Simulation summary

Calculations on Y₂HfZn₆ (P6/mmm, no. 191) with r²SCAN yield a magnetization of 0.039 T and a Fermi-level spin polarization of -15 %.
With r²SCAN+U, we obtain for Pb₂VO(AsO₄)₂ (P2₁/c, no. 14) a magnetization of 0.062 T.
Calculations on ZnMnTi(PO₄)₃ (Cc, no. 9) with r²SCAN+U yield a magnetization of 0.22 T.
Calculations on Sr₄LaTi₅O₁₅ (C2/m, no. 12) with r²SCAN+U yield a magnetization of 0.036 T and a Fermi-level spin polarization of 57 %.
Calculations on Ca3Fe3SbSi2O14 (P321) with r²SCAN+U yield a magnetization of 0.20 T.
Calculations on Co5Ge (Cmmm) with r²SCAN yield a magnetization of 1.46 T and a Fermi-level spin polarization of -44 %.
With r²SCAN+U, we obtain for Ba2FeTiO6 (P3m1) a magnetization of 0.059 T and a Fermi-level spin polarization of 100 %.
Calculations on Co₁₀SnB₃ (Fm-3m, no. 225) with r²SCAN yield a magnetization of 0.93 T and a Fermi-level spin polarization of -67 %.